DFT results

| crystal | space group | theory | shear modulus [GPa] | Young's modulus [GPa] |
|---|---|---|---|---|
| Hf2Pd2Au | Cmcm | LDA | 60 | 163 |
| monoclinic CeHfO4 | C2/c, monoclinic | r²SCAN | 70 | 181 |
| Ti4NbC4 | C2/m | r²SCAN | 160 | 385 |
| LuNbC2 | R-3m | r²SCAN | 171 | 408 |
| orthorhombic ZrTa3B4 | Pmm2, orthorhombic | r²SCAN | 201 | 481 |
| half-Heusler yttrium palladium bismuthide | F-43m, cubic | r²SCAN+rVV10 | 44 | 113 |
| CaCu2Si | P21/c | r²SCAN | 42 | 108 |
| rhombohedral zinc hexafluorosilicate | R-3, rhombohedral | r²SCAN+rVV10 | 42 | 97 |
| rhombohedral Mg2PtCu3 | R-3m, rhombohedral | r²SCAN | 57 | 148 |
| tetragonal Ta5Ge3 | I4/mcm, tetragonal | r²SCAN | 107 | 275 |
| CdRh2O4 | Fd-3m | r²SCAN+U | 44 | 122 |
| Ba2HoCl7 | P21/c | r²SCAN | 15 | 39 |
| monoclinic Ca3HfV12O32 | C2/m, monoclinic | r²SCAN+U | 45 | 113 |
| tetragonal Mg3Rh3Ga | I4mm, tetragonal | LDA | 69 | 170 |
| tetragonal CaPt3P | P4/nmm, tetragonal | r²SCAN | 62 | 164 |
| YMn2Ga5 | I4/mmm | r²SCAN | 60 | 145 |
| monoclinic Sc8FeCu2 | C2/m, monoclinic | r²SCAN | 37 | 95 |
| orthorhombic LiCaAs | Pnma, orthorhombic | r²SCAN | 37 | 87 |
| monoclinic BaCaVO(PO4)2 | P21/c, monoclinic | r²SCAN+U | 40 | 103 |
| Sb2AsSe2 | C2/m | r²SCAN+rVV10 | 20 | 49 |
| tetragonal Tl2AsSe | P4/mmm, tetragonal | r²SCAN | 24 | 64 |
| orthorhombic CsLu2CuSe4 | Cmcm, orthorhombic | r²SCAN | 29 | 74 |
| cubic TaRu2Be | Fm-3m, cubic | r²SCAN | 85 | 230 |
| Ni2CrSe4 | C2/m | r²SCAN | 32 | 84 |
| hexagonal Zr2TaB6 | P6/mmm, hexagonal | r²SCAN | 227 | 530 |
| ScWB4 | Immm | r²SCAN | 231 | 540 |
| orthorhombic MoPt2Si3 | Pmc21, orthorhombic | r²SCAN | 104 | 267 |
| tetragonal FePd5As | P4/mmm, tetragonal | r²SCAN | 67 | 178 |
| SrWO4 | P21/c | r²SCAN | 31 | 81 |
| cubic CaAcIn2 | Fm-3m, cubic | r²SCAN | 17 | 46 |
| TcZn15Sn16Sb16P16 | P1 | r²SCAN+rVV10 | 32 | 83 |
| orthorhombic Ti8Rh7Al15 | Imm2, orthorhombic | r²SCAN | 94 | 235 |